Within HSE06 (partly with r2SCAN force constants) + T-matrix and Boltzmann transport, the N_{i} defect in β-gallium oxide (C2/m, No. 12) (neutral, 1 unpaired electron, 1e20 defects/cm³) (remark: the same calculation in r2SCAN missed its lab check; leaves out scattering by the defect's spin or reorientation; the longest shear waves are probably too slow) is found to have an average rate of phonon scattering by defects at 1 THz of 0.24 ns⁻¹.
The Sn_{In} defect in rhombohedral indium gallium zinc oxide (ZnInGaO4) (R3m, No. 160) (ordered model, charge +1, no free-carrier scattering, 1e20 defects/cm³) was studied in PBEsol (partly with r2SCAN force constants) + T-matrix and Boltzmann transport (remark: the same calculation in r2SCAN missed its lab check on dopants that give free carriers; the defect's scattering is probably a little low; the real, disordered material conducts heat much less well), where its average rate of phonon scattering by defects at 1 THz equals 0.051 ns⁻¹, its average rate of phonon scattering by defects at 1.5 THz equals 0.22 ns⁻¹, its average rate of phonon scattering by defects at 2 THz equals 0.59 ns⁻¹, its average rate of phonon scattering by defects at 3 THz equals 19 ns⁻¹ and its average rate of phonon scattering by defects at 4 THz equals 17 ns⁻¹.
Within PBEsol (partly with r2SCAN force constants) + T-matrix and Boltzmann transport, the Fe_{i} defect in zinc selenide (ZnSe) (charge +1, 3 unpaired electrons, no free-carrier scattering, 1e20 defects/cm³) (remark: the same calculation in r2SCAN missed its lab check on dopants that give free carriers; the defect's scattering is probably a little low; leaves out scattering by the defect's spin or reorientation) is found to have an average rate of phonon scattering by defects at 0.5 THz of 0.21 ns⁻¹, an average rate of phonon scattering by defects at 1 THz of 11 ns⁻¹, an average rate of phonon scattering by defects at 1.5 THz of 66 ns⁻¹, an average rate of phonon scattering by defects at 2 THz of 49 ns⁻¹ and an average rate of phonon scattering by defects at 3 THz of 43 ns⁻¹.
Within PBEsol (partly with r2SCAN force constants) + T-matrix and Boltzmann transport, interstitial Cr in wurtzite AlN (P63mc) (charge +3, 3 unpaired electrons, no free-carrier scattering, 1e20 defects/cm³) (remark: the same calculation in r2SCAN missed its lab check on dopants that give free carriers; the defect's scattering is probably a little low; leaves out scattering by the defect's spin or reorientation) is found to have an average rate of phonon scattering by defects at 2 THz of 1.5 ns⁻¹, an average rate of phonon scattering by defects at 3 THz of 17 ns⁻¹, an average rate of phonon scattering by defects at 4 THz of 150 ns⁻¹, an average rate of phonon scattering by defects at 6 THz of 140 ns⁻¹, an average rate of phonon scattering by defects at 8 THz of 170 ns⁻¹ and an average rate of phonon scattering by defects at 12 THz of 220 ns⁻¹.
Within HSE06 (partly with r2SCAN force constants) + T-matrix and Boltzmann transport, the La_{B} defect in cubic boron nitride (charge +2, no free-carrier scattering, 1e20 defects/cm³) (remark: the same calculation in r2SCAN missed its lab check on dopants that give free carriers; the defect's scattering is probably a little low; from a small supercell, whose images affect the defect strongly) is found to have an average rate of phonon scattering by defects at 3 THz of 6.0 ns⁻¹, an average rate of phonon scattering by defects at 4 THz of 90 ns⁻¹, an average rate of phonon scattering by defects at 6 THz of 400 ns⁻¹, an average rate of phonon scattering by defects at 8 THz of 100 ns⁻¹, an average rate of phonon scattering by defects at 12 THz of 89 ns⁻¹ and an average rate of phonon scattering by defects at 16 THz of 150 ns⁻¹.
The Ta_{Al} defect in zincblende aluminum phosphide (charge +2, no free-carrier scattering, 1e20 defects/cm³) was studied in PBEsol (partly with r2SCAN force constants) + T-matrix and Boltzmann transport (remark: the same calculation in r2SCAN missed its lab check on dopants that give free carriers; the defect's scattering is probably a little low; from a small supercell, whose images affect the defect strongly), where its average rate of phonon scattering by defects at 1 THz equals 2.4 ns⁻¹, its average rate of phonon scattering by defects at 1.5 THz equals 30 ns⁻¹, its average rate of phonon scattering by defects at 2 THz equals 440 ns⁻¹, its average rate of phonon scattering by defects at 3 THz equals 130 ns⁻¹, its average rate of phonon scattering by defects at 4 THz equals 120 ns⁻¹ and its average rate of phonon scattering by defects at 6 THz equals 88 ns⁻¹.
Within r2SCAN + T-matrix and Boltzmann transport, the Co_{Zn} defect in zinc oxide (ZnO) (charge +1, 4 unpaired electrons, no free-carrier scattering, 1e20 defects/cm³) (remark: this method missed its lab check on dopants that give free carriers; the defect's scattering is probably a little low; leaves out scattering by the defect's spin or reorientation; the change in the bonds probably reaches beyond the atoms calculated; the longest shear waves are probably too slow) is found to have an average rate of phonon scattering by defects at 0.5 THz of 0.0077 ns⁻¹ and an average rate of phonon scattering by defects at 1 THz of 0.097 ns⁻¹.
Within PBEsol (partly with r2SCAN force constants) + T-matrix and Boltzmann transport, the Co_{Sn} defect in rutile tin dioxide (neutral, 1 unpaired electron, 1e20 defects/cm³) (remark: the same calculation in r2SCAN missed its lab check; leaves out scattering by the defect's spin or reorientation; sensitive to a small gap between the defect's levels) is found to have an average rate of phonon scattering by defects at 1.5 THz of 0.67 ns⁻¹, an average rate of phonon scattering by defects at 2 THz of 2.4 ns⁻¹, an average rate of phonon scattering by defects at 3 THz of 43 ns⁻¹, an average rate of phonon scattering by defects at 4 THz of 46 ns⁻¹, an average rate of phonon scattering by defects at 6 THz of 77 ns⁻¹ and an average rate of phonon scattering by defects at 8 THz of 100 ns⁻¹.